First-principles data

Within r2SCAN with a full core hole, a hydroxyl's O at interstitial H (charge +1) in amorphous mixed oxide of indium, gallium and zinc in the atomic proportions 1:3:2 (remark: such values missed their lab check; a learned potential made the glass; some sites include a lasting rearrangement of the glass) is found to have a site-averaged oxygen K-edge X-ray absorption centroid shift (3 sites bonded to 1 indium and 1 zinc atoms, each referenced to the same atom without the defect) of 0.63 eV and a site-averaged oxygen K-edge X-ray absorption centroid shift (5 sites bonded to 1 indium and 2 zinc atoms, each referenced to the same atom without the defect) of 0.87 eV. The O atom (of those within 4 Å) whose 1s level changes most at an O vacancy (charge 0) in non-crystalline In-Zn oxide of metal composition In:Zn = 1:3 was studied in r2SCAN with a full core hole (remark: such values missed their lab check; a learned potential made the glass; most sites may ionize in a larger cell; some sites aren't minima in HSE06; some sites include a lasting rearrangement of the glass), where its first-moment (centroid) shift ΔE of the O K-edge absorption versus the same atom in the defect-free host, mean for 27 sites equals -0.04 eV, its O K-edge absorption centroid shift relative to the same atom without the defect, minimum over 27 sites equals -0.55 eV, its O K-edge XANES centroid shift vs. the same atom without the defect (max of 27 sites) equals 0.13 eV, its site-to-site variation in the centroid shift of the oxygen K-edge absorption spectrum (1σ, 27 sites) equals 0.16 eV, its site-averaged oxygen K-edge X-ray absorption centroid shift (3 sites bonded to 2 indium and 2 zinc atoms, each referenced to the same atom without the defect) equals -0.16 eV and its site-averaged oxygen K-edge X-ray absorption centroid shift (4 sites bonded to 3 indium and 1 zinc atoms, each referenced to the same atom without the defect) equals -0.02 eV.